Computed values

Compound & Symmetry & Case & Method & Remark & Result \\
\hline
AgGaSiS$_4$ & I$\bar{4}$, No. 82 & N$_{S}$ & HSE06 & further charges may be stable & E(0/-) - E$_{VBM}$ 0.82 eV; E$_{CBM}$ - E(0/-) 2.73 eV \\
chalcopyrite AgInSe2 & I-42d & Sn on In's site & HSE06 & further charges may be stable & E(+/0) - E$_{VBM}$ 0.92 eV; E$_{CBM}$ - E(+/0) 0.01 eV \\
Ba$_2$P$_2$Se$_6$ & P2$_1$/c, No. 14 & H$_{i}$ & DD-RSH-CAM & further charges may be stable & E(+/-) - E$_{VBM}$ 2.00 eV; E$_{CBM}$ - E(+/-) 1.61 eV \\
SmOF & R$\bar{3}$m, No. 166 & Va$_{O}$ & DD-RSH-CAM & further charges may be stable; 4f levels left out & E(-/2-) - E$_{VBM}$ 6.92 eV; E$_{CBM}$ - E(-/2-) 1.07 eV \\
Fr3Lu(PO4)2 & P-3m1 & O vacancy, site 2d at 1/3 2/3 0.87 & r2SCAN with HSE06 band edges & further charges may be stable & E(2+/+) - E$_{VBM}$ 1.64 eV; E$_{CBM}$ - E(2+/+) 4.45 eV; E(+/0) - E$_{VBM}$ 2.87 eV; E$_{CBM}$ - E(+/0) 3.22 eV \\
Ca5(BO3)3F & Cm & Si on B's site, site 4b at 0.42 0.3 0.05 & HSE06 & - & E(+/-) - E$_{VBM}$ 4.82 eV; E$_{CBM}$ - E(+/-) 1.22 eV \\
Cu$_3$GaAl$_2$Se$_6$ & C2, No. 5 & Mg$_{Al}$, Wyck. 2b, frac. coords. 0 0.75 0.5 & r2SCAN with HSE06 band edges & - & E(0/-) - E$_{VBM}$ 0.08 eV; E$_{CBM}$ - E(0/-) 1.83 eV \\
Sr$_2$MgBiSb & Cmc2$_1$, No. 36 & Va$_{Mg}$ & r2SCAN+rVV10 with HSE06 band edges & further charges may be stable & E(-/2-) - E$_{VBM}$ 0.16 eV; E$_{CBM}$ - E(-/2-) 1.02 eV \\
Cs$_3$Y(PO$_4$)$_2$ & P2$_1$, No. 4 & Zr$_{Y}$, position 2a, x/a = 0.16, y/b = 0.15, z/c = 0.66 & DD-RSH-CAM & - & E(+/0) - E$_{VBM}$ 6.96 eV; E$_{CBM}$ - E(+/0) 1.85 eV; E(0/-) - E$_{VBM}$ 8.14 eV; E$_{CBM}$ - E(0/-) 0.67 eV \\
zinc-blende CdS & - & Er$_{Cd}$ & HSE06 & further charges may be stable; 4f levels left out & E(+/0) - E$_{VBM}$ 2.08 eV; E$_{CBM}$ - E(+/0) 0.03 eV \\
Ba2InO3F & P4/nmm & F on O's site, site 2c at 0.25 0.25 0.92 & r2SCAN with HSE06 band edges & further charges may be stable & E(+/-) - E$_{VBM}$ 3.16 eV; E$_{CBM}$ - E(+/-) 0.46 eV \\
CuSi$_2$P$_3$ & Cc, No. 9 & Si$_{i}$ & r2SCAN with HSE06 band edges & further charges may be stable & E(2+/+) - E$_{VBM}$ 0.70 eV; E$_{CBM}$ - E(2+/+) 0.28 eV; E(+/0) - E$_{VBM}$ 0.77 eV; E$_{CBM}$ - E(+/0) 0.21 eV \\